the elementary step Mo((CH3)3CN)(ads) → Mo(ads) + (CH3)3CN(ads) on the Mo(110) surface was studied in rev-vdW-DF2 (remark: this method missed its lab check; a bond is so stretched that an adsorbate may be little more than its pieces; a ligand is bound by another atom than usual; the saddle has no imaginary mode on a rigid slab; the barrier may be far too high, as the path may not begin at the reactant's lowest pose), where its activation barrier from the adsorbed reactant equals 0.59 eV.
Within r²SCAN+rVV10//rev-vdW-DF2, the reaction CCHCHCCHCHCHCO* → CHCHCHCCHCHC* + CO* on Rh(211) (remark: the same calculation in rev-vdW-DF2 missed its lab check; the slab's lower magnetic state isn't used) is found to have an activation barrier from the adsorbed reactant of 0.33 eV.
Within RPBE//rev-vdW-DF2, the elementary step CH3C* → CH3* + C* on the Si termination of MnP-type RhSi(011) in the b < a < c cell setting is found to have an activation barrier from the adsorbed reactant of 1.70 eV.
Within r²SCAN+rVV10//rev-vdW-DF2, the reaction SiCl2F2* → SiCl2F* + F* on Si-terminated tetragonal WSi2(112) (remark: the same calculation in rev-vdW-DF2 missed its lab check) is found to have an activation barrier from the adsorbed reactant of 1.04 eV and an energy of the transition state relative to the gas-phase reactant of 0.69 eV.
the surface reaction AlH2F_ads → AlHF_ads + H_ads on CoAl(110), Al/Co termination was studied in r²SCAN+rVV10//rev-vdW-DF2 (remark: the same calculation in rev-vdW-DF2 missed its lab check; the slab's lower magnetic state isn't used), where its activation barrier from the adsorbed reactant equals 0.02 eV and its energy of the transition state relative to the gas-phase reactant equals -3.99 eV.
Within optB88-vdW//rev-vdW-DF2, CH3NH* dissociation into CH3* and NH* on Ru(10-15) (remark: the same calculation in rev-vdW-DF2 missed its lab check) is found to have an activation barrier from the adsorbed reactant of 1.58 eV.
Within rev-vdW-DF2, cleavage of hydrogen from surface-bound AlHCl2, with AlCl2 and H both staying adsorbed, on Al3Ti(110) terminated by aluminum (remark: this method missed its lab check) is found to have an activation barrier from the adsorbed reactant of 0.40 eV and an energy of the transition state relative to the gas-phase reactant of -1.55 eV.
Within RPBE//rev-vdW-DF2, the surface reaction CH2C_ads → CH2_ads + C_ads at the Al/Rh-terminated (110) surface of RhAl is found to have an activation barrier from the adsorbed reactant of 2.21 eV.
Within RPBE//rev-vdW-DF2, the dissociation step BOC(CF3)(CHC(CF3)(O))(a) → hfac(a) + B(a) at the (211) face of Ir (hfac: hexafluoroacetylacetonate) is found to have an activation barrier from the adsorbed reactant of 1.03 eV.
Within RPBE//rev-vdW-DF2, SiIN(C(CH3)(NCH3))(CH3)_ads → SiN(C(CH3)(NCH3))(CH3)_ads + I_ads on IrSi(011) (Si termination, b < a < c) is found to have an activation barrier from the adsorbed reactant of 0.49 eV.
Within rev-vdW-DF2, dissociation of adsorbed cyclo[CH(SiH)CHCHCHCH] into adsorbed Cp and adsorbed SiH on Ru/Si-terminated CsCl-type RuSi(110) (remark: this method missed its lab check; the saddle has no imaginary mode on a rigid slab) is found to have an activation barrier from the adsorbed reactant of 0.71 eV.
Within r²SCAN+rVV10//rev-vdW-DF2, Mo(NH3)F2* rearrangement to Mo(NH2)(HF)F* over Mo/N-terminated β-Mo2N(001) (remark: the same calculation in rev-vdW-DF2 missed its lab check) is found to have an activation barrier from the adsorbed reactant of 1.13 eV.
Within rev-vdW-DF2, the reaction TiCl4* → TiCl3* + Cl* on Si-terminated C54-TiSi2(111) precovered with 5.9 Cl per nm² (1.36 nm² cell) (remark: this method missed its lab check on clean surfaces' barriers; the surface itself rearranges; the layer rearranges into a higher form than its reference, and a lower one may exist) is found to have an activation barrier from the adsorbed reactant of 0.66 eV.
Within r²SCAN+rVV10//rev-vdW-DF2, HN(CH3)2* → N(CH3)2* + H* on the Al-terminated θ-CuAl2(001) surface (remark: the same calculation in rev-vdW-DF2 missed its lab check) is found to have an activation barrier from the adsorbed reactant of 0.98 eV and an energy of the transition state relative to the gas-phase reactant of -0.35 eV.
the reaction SiH4* → SiH3* + H* on Ni/Si-terminated NiSi(111) precovered with 1.3 (Cp) per nm² (1.54 nm² cell) was studied in optB88-vdW//rev-vdW-DF2 (remark: the same calculation in rev-vdW-DF2 missed its lab check on clean surfaces' barriers; an adsorbed state may be short-lived; the barrier may be too low, as DFT didn't follow the whole path), where its activation barrier from the adsorbed reactant equals 0.25 eV.
Within r²SCAN+rVV10//rev-vdW-DF2, Ta(NH)F2* → TaNF2* + H* on the N-terminated ε-TaN(10-11) surface (remark: the same calculation in rev-vdW-DF2 missed its lab check) is found to have an activation barrier from the adsorbed reactant of 0.99 eV.